Computed values

According to DFT-r2SCAN, PtCoO2 [No. 166] (under biaxial strain of +1.2% in the (0001) plane) has a lowest optical phonon at the zone centre (negative if imaginary) of 163.3 cm⁻¹.